Calculated properties

Crystal & Symmetry & Functional & Result \\
\hline
SnSiO$_4$ & C2, monoclinic & PW91 & electron effective mass 0.65 m_e \\
Zn$_2$VAsO$_7$ & C2/m, monoclinic & HSE06 & computed smallest direct gap 4.148 eV \\